Relaxed structures from a DFT study of SiHI2 adsorbed on Co/Si-terminated CoSi(100) precovered with 3.4 CH2CHCH2 per nm²

They can include metastable forms and reference structures, such as a clean host or a free molecule. Learned potentials proposed many of the starting structures, and made any amorphous part.

A slab (C12Co48H21I2Si49), relaxed in rev-vdW-DF2 with the first 48 atoms held:
132
Lattice="12.4992 0 0 -3.1248 9.3744 0 0 0 25" pbc="T T F"
Co 0 2.219 6
Co 6.25 2.219 6
Co 3.125 5.344 6
Co 9.374 5.344 6
Co 0 8.469 6
Co 6.25 8.469 6
Si 0.983 0 6.055
Si 7.232 0 6.055
Si 4.107 3.125 6.055
Si 10.357 3.125 6.055
Si 0.983 6.25 6.055
Si 7.232 6.25 6.055
Si 4.687 0.58 6.874
Si 10.937 0.58 6.874
Co 2.468 1.562 6.929
Co 8.718 1.562 6.929
Si 1.562 3.704 6.874
Si 7.812 3.704 6.874
Co -0.657 4.687 6.929
Co 5.593 4.687 6.929
Si -1.562 6.829 6.874
Si 4.687 6.829 6.874
Co 2.468 7.812 6.929
Co 8.718 7.812 6.929
Co 4.687 2.468 8.21
Co 10.937 2.468 8.21
Co 1.562 5.593 8.21
Co 7.812 5.593 8.21
Co -1.562 8.718 8.21
Co 4.687 8.718 8.21
Si 0.58 1.562 8.264
Si 6.829 1.562 8.264
Si 3.704 4.687 8.264
Si 9.954 4.687 8.264
Si 0.58 7.812 8.264
Si 6.829 7.812 8.264
Co 5.344 0 9.139
Co 11.594 0 9.139
Si 3.125 0.983 9.084
Si 9.374 0.983 9.084
Co 2.219 3.125 9.139
Co 8.469 3.125 9.139
Si 0 4.107 9.084
Si 6.25 4.107 9.084
Co -0.906 6.25 9.139
Co 5.344 6.25 9.139
Si 3.125 7.232 9.084
Si 9.374 7.232 9.084
Co 0.036 2.225 10.411
Co 6.254 2.233 10.416
Co 3.154 5.366 10.421
Co 9.393 5.363 10.409
Co 0.006 8.483 10.431
Co 6.264 8.465 10.41
Si 4.107 3.124 10.505
Si 10.365 3.134 10.456
Si 7.234 6.24 10.497
Si 0.986 6.275 10.475
Si -2.137 9.36 10.515
Si 4.094 9.36 10.484
Si 4.684 0.563 11.325
Si 10.969 0.566 11.265
Co 8.72 1.532 11.274
Si 1.597 3.693 11.292
Si 7.839 3.658 11.319
Co -0.661 4.683 11.303
Si 4.718 6.798 11.318
Co 2.461 1.539 11.406
Co 5.614 4.648 11.391
Si -1.566 6.788 11.371
Co 2.466 7.796 11.393
Co 8.708 7.794 11.364
Co 10.998 2.468 12.527
Co 1.611 5.602 12.534
Co 4.689 2.453 12.591
Co 7.857 5.532 12.564
Co -1.58 8.647 12.628
Co 4.708 8.692 12.571
Si 0.604 1.512 12.844
Si 6.817 1.546 12.828
Si 3.733 4.673 12.822
Si 9.968 4.655 12.824
Si 6.868 7.735 12.855
Si 0.57 7.77 12.876
Si 9.447 0.827 13.323
Co 8.576 2.913 13.441
Si 0.114 4.007 13.379
Co 2.205 3.115 13.523
Co 5.42 6.155 13.474
Co 2.232 9.316 13.479
Co 8.421 9.342 13.489
Si 3.196 0.847 13.639
Si 6.438 3.944 13.639
Co -0.813 6.039 13.555
Si 3.257 7.114 13.607
Si 9.35 7.211 13.69
C 5.856 0.404 15.439
C 2.833 2.608 15.441
C -1.74 5.761 15.444
C 5.921 6.731 15.407
C 2.055 8.553 15.434
Si 11.329 0.79 15.52
C 2.655 1.127 15.49
H 3.862 2.955 15.539
C 1.819 3.568 15.532
C 6.109 4.216 15.525
C 5.306 5.472 15.479
H 8.615 5.688 15.549
C 9.421 6.425 15.452
C -0.578 6.532 15.542
C 2.775 7.252 15.466
H 6.94 0.417 15.576
H 1.606 0.831 15.622
H 6.997 6.8 15.553
H 2.101 4.6 15.734
H 10.8 4.699 15.706
H -0.694 7.604 15.715
H 5.389 7.641 15.682
H 1.008 8.529 15.715
H 5.346 1.305 15.78
H 4.257 5.394 15.763
H 2.127 6.434 15.792
I 9.101 2.373 15.938
H 0.83 3.28 15.897
H 0.33 6.078 15.933
H -0.361 1.965 15.963
H 5.617 3.385 16.045
H 7.087 4.379 16.003
H 3.641 7.294 16.137
H 3.264 0.655 16.275
H 9.331 7.164 16.262
I 8.044 9.047 17.8

A slab (C12Co48H21I2Si49), relaxed in rev-vdW-DF2 with the first 48 atoms held:
132
Lattice="12.4992 0 0 -3.1248 9.3744 0 0 0 25" pbc="T T F"
Co 0 2.219 6
Co 6.25 2.219 6
Co 3.125 5.344 6
Co 9.374 5.344 6
Co 0 8.469 6
Co 6.25 8.469 6
Si 0.983 0 6.055
Si 7.232 0 6.055
Si 4.107 3.125 6.055
Si 10.357 3.125 6.055
Si 0.983 6.25 6.055
Si 7.232 6.25 6.055
Si 4.687 0.58 6.874
Si 10.937 0.58 6.874
Co 2.468 1.562 6.929
Co 8.718 1.562 6.929
Si 1.562 3.704 6.874
Si 7.812 3.704 6.874
Co -0.657 4.687 6.929
Co 5.593 4.687 6.929
Si -1.562 6.829 6.874
Si 4.687 6.829 6.874
Co 2.468 7.812 6.929
Co 8.718 7.812 6.929
Co 4.687 2.468 8.21
Co 10.937 2.468 8.21
Co 1.562 5.593 8.21
Co 7.812 5.593 8.21
Co -1.562 8.718 8.21
Co 4.687 8.718 8.21
Si 0.58 1.562 8.264
Si 6.829 1.562 8.264
Si 3.704 4.687 8.264
Si 9.954 4.687 8.264
Si 0.58 7.812 8.264
Si 6.829 7.812 8.264
Co 5.344 0 9.139
Co 11.594 0 9.139
Si 3.125 0.983 9.084
Si 9.374 0.983 9.084
Co 2.219 3.125 9.139
Co 8.469 3.125 9.139
Si 0 4.107 9.084
Si 6.25 4.107 9.084
Co -0.906 6.25 9.139
Co 5.344 6.25 9.139
Si 3.125 7.232 9.084
Si 9.374 7.232 9.084
Co 0.02 2.238 10.41
Co 6.271 2.237 10.405
Co 3.149 5.358 10.413
Co 9.396 5.365 10.425
Co 0.008 8.473 10.407
Co 6.263 8.463 10.427
Si 4.112 3.143 10.477
Si 10.361 3.147 10.476
Si 0.99 6.231 10.486
Si 7.232 6.238 10.509
Si -2.151 9.368 10.486
Si 4.109 9.353 10.494
Si 4.71 0.569 11.267
Si 10.963 0.552 11.299
Co 8.713 1.539 11.314
Co 2.461 1.563 11.294
Si -1.553 6.812 11.325
Co 2.477 7.78 11.326
Si 7.833 3.647 11.355
Si 1.576 3.673 11.35
Co -0.65 4.681 11.36
Co 5.598 4.653 11.362
Si 4.698 6.783 11.364
Co 8.719 7.776 11.41
Co 4.746 2.453 12.541
Co 10.981 2.468 12.533
Co 7.847 5.505 12.579
Co 1.611 5.552 12.574
Co -1.555 8.728 12.579
Co 4.687 8.685 12.612
Si 0.605 7.784 12.741
Si 0.579 1.554 12.814
Si 6.838 7.742 12.842
Si 6.854 1.51 12.855
Si 3.724 4.647 12.878
Si 9.995 4.648 12.907
Si 3.195 0.894 13.366
Si 9.479 0.851 13.389
Co 2.166 9.296 13.446
Co 2.298 2.937 13.537
Co 8.587 2.91 13.54
Co 5.428 6.095 13.509
Co -0.828 6.232 13.458
Co 8.451 9.322 13.532
Si 6.328 3.997 13.649
Si 0.038 4.094 13.629
Si 9.496 7.069 13.61
Si 3.14 7.2 13.648
C 1.338 2.649 15.423
C 4.533 5.891 15.432
C 8.979 7.258 15.449
C 7.739 2.669 15.46
C 6.384 3.315 15.46
C 0.107 3.5 15.455
C 8.903 3.451 15.507
C 5.769 6.53 15.5
C 3.279 6.685 15.485
C 9.063 8.744 15.467
Si 1.284 9.184 15.455
C 11.073 0.214 15.561
H 1.235 1.579 15.609
H 5.586 2.569 15.573
C 2.598 3.24 15.558
H 7.954 6.926 15.576
H -2.437 9.156 15.633
H 3.122 0.599 15.675
H -0.8 2.95 15.717
H 8.823 4.532 15.651
H 4.486 4.832 15.679
H 5.793 7.603 15.701
H 7.793 1.616 15.758
H 2.62 4.296 15.811
H 2.409 6.12 15.832
H 11.218 1.249 15.863
H 3.449 2.651 15.903
H 9.829 3.009 15.872
H 6.618 5.955 15.862
I -0.194 6.987 15.923
H 6.984 9.165 15.856
H 3.406 7.564 16.134
H 0.218 4.339 16.155
H 9.631 6.757 16.176
H 6.286 4.049 16.274
I 5.403 0.24 17.759

A slab (C12Co48H21I2Si49), relaxed in rev-vdW-DF2 with the first 48 atoms held:
132
Lattice="12.4992 0 0 -3.1248 9.3744 0 0 0 25" pbc="T T F"
Co 0 2.219 6
Co 6.25 2.219 6
Co 3.125 5.344 6
Co 9.374 5.344 6
Co 0 8.469 6
Co 6.25 8.469 6
Si 0.983 0 6.055
Si 7.232 0 6.055
Si 4.107 3.125 6.055
Si 10.357 3.125 6.055
Si 0.983 6.25 6.055
Si 7.232 6.25 6.055
Si 4.687 0.58 6.874
Si 10.937 0.58 6.874
Co 2.468 1.562 6.929
Co 8.718 1.562 6.929
Si 1.562 3.704 6.874
Si 7.812 3.704 6.874
Co -0.657 4.687 6.929
Co 5.593 4.687 6.929
Si -1.562 6.829 6.874
Si 4.687 6.829 6.874
Co 2.468 7.812 6.929
Co 8.718 7.812 6.929
Co 4.687 2.468 8.21
Co 10.937 2.468 8.21
Co 1.562 5.593 8.21
Co 7.812 5.593 8.21
Co -1.562 8.718 8.21
Co 4.687 8.718 8.21
Si 0.58 1.562 8.264
Si 6.829 1.562 8.264
Si 3.704 4.687 8.264
Si 9.954 4.687 8.264
Si 0.58 7.812 8.264
Si 6.829 7.812 8.264
Co 5.344 0 9.139
Co 11.594 0 9.139
Si 3.125 0.983 9.084
Si 9.374 0.983 9.084
Co 2.219 3.125 9.139
Co 8.469 3.125 9.139
Si 0 4.107 9.084
Si 6.25 4.107 9.084
Co -0.906 6.25 9.139
Co 5.344 6.25 9.139
Si 3.125 7.232 9.084
Si 9.374 7.232 9.084
Co 0.012 2.241 10.41
Co 6.279 2.238 10.408
Co 9.396 5.346 10.423
Co 3.143 5.356 10.415
Co 0.024 8.475 10.402
Co 6.252 8.477 10.424
Si 0.978 0.012 10.459
Si 4.113 3.142 10.475
Si 10.355 3.121 10.515
Si 0.991 6.227 10.494
Si 7.227 6.232 10.489
Si 4.111 9.368 10.51
Si 10.944 0.53 11.337
Si 4.718 0.565 11.275
Co 2.459 1.568 11.289
Si -1.538 6.81 11.297
Co 2.477 7.783 11.332
Co 8.721 7.781 11.308
Co 8.722 1.527 11.37
Si 1.567 3.677 11.355
Si 7.835 3.656 11.353
Co -0.652 4.671 11.381
Co 5.598 4.658 11.355
Si 4.69 6.795 11.357
Co 4.747 2.45 12.535
Co -1.505 8.744 12.526
Co 10.972 2.395 12.584
Co 1.596 5.556 12.598
Co 7.847 5.558 12.573
Co 4.688 8.695 12.619
Si 0.587 1.54 12.831
Si 0.608 7.764 12.754
Si 6.817 7.804 12.809
Si 6.864 1.501 12.878
Si 10 4.629 12.9
Si 3.72 4.663 12.875
Si 3.2 0.91 13.361
Si 9.482 7.123 13.398
Co 2.298 2.95 13.531
Co 8.553 2.989 13.507
Co 5.438 6.113 13.482
Co -0.9 6.243 13.49
Co 8.567 9.183 13.512
Co 2.153 9.289 13.47
Si 6.304 4.008 13.616
Si 0.02 4.083 13.65
Si 9.49 0.876 13.73
Si 3.164 7.193 13.663
C 1.366 2.664 15.426
C 6.33 3.35 15.43
C 8.824 3.704 15.432
C 4.606 5.933 15.438
C 8.734 8.264 15.414
C 11.327 0.204 15.469
H 5.601 2.534 15.513
C 7.73 2.823 15.452
C 2.6 3.312 15.539
C 0.094 3.457 15.469
H 8.643 4.781 15.503
C 5.878 6.505 15.459
C 3.385 6.78 15.521
Si 1.23 9.163 15.466
C 9.879 0.575 15.613
H 1.326 1.589 15.633
H 8.083 7.418 15.637
H 3.076 0.585 15.686
H -0.79 2.85 15.692
H 4.498 4.875 15.66
H 5.948 7.57 15.651
H 12.027 0.974 15.787
H 7.857 1.804 15.822
H 9.797 3.396 15.815
H 2.581 4.376 15.767
H 6.741 5.915 15.768
H 9.758 8.147 15.781
H 3.477 2.763 15.887
I -0.3 6.955 15.946
H 2.523 6.282 15.982
H 3.59 7.709 16.072
H 6.129 9.191 16.101
H 9.784 1.494 16.204
H 6.15 4.061 16.249
H 0.153 4.276 16.199
I 5.368 0.246 17.754

A slab (C12Co48H20Si48), relaxed in rev-vdW-DF2 with the first 48 atoms held:
128
Lattice="12.4992 0 0 -3.1248 9.3744 0 0 0 25" pbc="T T F"
Co 0 2.219 6
Co 6.25 2.219 6
Co 3.125 5.344 6
Co 9.374 5.344 6
Co 0 8.469 6
Co 6.25 8.469 6
Si 0.983 0 6.055
Si 7.232 0 6.055
Si 4.107 3.125 6.055
Si 10.357 3.125 6.055
Si 0.983 6.25 6.055
Si 7.232 6.25 6.055
Si 4.687 0.58 6.874
Si 10.937 0.58 6.874
Co 2.468 1.562 6.929
Co 8.718 1.562 6.929
Si 1.562 3.704 6.874
Si 7.812 3.704 6.874
Co -0.657 4.687 6.929
Co 5.593 4.687 6.929
Si -1.562 6.829 6.874
Si 4.687 6.829 6.874
Co 2.468 7.812 6.929
Co 8.718 7.812 6.929
Co 4.687 2.468 8.21
Co 10.937 2.468 8.21
Co 1.562 5.593 8.21
Co 7.812 5.593 8.21
Co -1.562 8.718 8.21
Co 4.687 8.718 8.21
Si 0.58 1.562 8.264
Si 6.829 1.562 8.264
Si 3.704 4.687 8.264
Si 9.954 4.687 8.264
Si 0.58 7.812 8.264
Si 6.829 7.812 8.264
Co 5.344 0 9.139
Co 11.594 0 9.139
Si 3.125 0.983 9.084
Si 9.374 0.983 9.084
Co 2.219 3.125 9.139
Co 8.469 3.125 9.139
Si 0 4.107 9.084
Si 6.25 4.107 9.084
Co -0.906 6.25 9.139
Co 5.344 6.25 9.139
Si 3.125 7.232 9.084
Si 9.374 7.232 9.084
Co 0.021 2.226 10.421
Co 6.253 2.232 10.418
Co 3.154 5.364 10.421
Co 9.396 5.352 10.402
Co 0.017 8.486 10.423
Co 6.26 8.462 10.411
Si 4.106 3.123 10.506
Si 10.36 3.126 10.485
Si 7.231 6.238 10.491
Si 0.991 6.274 10.473
Si -2.136 9.367 10.503
Si 4.094 9.365 10.489
Si 4.694 0.566 11.333
Si 10.943 0.572 11.278
Co 8.734 1.512 11.286
Si 1.593 3.695 11.295
Si 7.824 3.668 11.287
Co -0.665 4.692 11.31
Si -1.552 6.797 11.347
Si 4.716 6.801 11.319
Co 8.723 7.77 11.32
Co 2.466 1.544 11.396
Co 5.611 4.654 11.384
Co 2.467 7.796 11.39
Co 1.613 5.603 12.536
Co 4.687 2.461 12.597
Co 11.005 2.499 12.594
Co 7.867 5.546 12.558
Co -1.554 8.659 12.591
Co 4.71 8.7 12.569
Si 0.62 1.526 12.822
Si 6.834 1.552 12.845
Si 3.73 4.662 12.835
Si 9.982 4.699 12.846
Si 6.852 7.785 12.817
Si 0.582 7.779 12.869
Co 8.538 3.018 13.337
Co 8.443 9.353 13.348
Si 9.468 0.905 13.431
Si 0.112 4.044 13.392
Co 2.182 3.113 13.547
Co 5.431 6.163 13.47
Co 2.25 9.318 13.486
Si 3.213 0.857 13.641
Si 6.417 3.959 13.607
Co -0.822 6.075 13.579
Si 3.268 7.115 13.597
Si 9.379 7.201 13.598
C 5.918 0.379 15.446
C 5.907 6.715 15.41
C 2.093 8.539 15.438
C 2.616 1.071 15.483
C 2.658 2.563 15.477
C 1.517 3.384 15.518
C 6.18 4.176 15.521
C 5.362 5.425 15.477
C -1.824 5.902 15.465
C 9.43 6.734 15.476
H 6.977 6.852 15.538
C 2.759 7.206 15.45
H 7.005 0.388 15.566
H 1.588 0.69 15.582
C -0.565 6.5 15.574
H 3.626 3.018 15.704
H 10.566 4.835 15.68
H 4.304 5.307 15.723
H 2.063 6.399 15.699
H 5.322 7.589 15.691
H 1.049 8.553 15.733
H 5.413 1.281 15.795
H 0.553 2.927 15.773
H 1.635 4.42 15.839
H 8.562 6.141 15.78
H -0.538 7.574 15.769
H 5.673 3.336 16.014
H 7.17 4.316 15.983
H 0.268 5.926 15.973
H 9.517 7.617 16.129
H 3.597 7.173 16.156
H 3.246 0.637 16.273
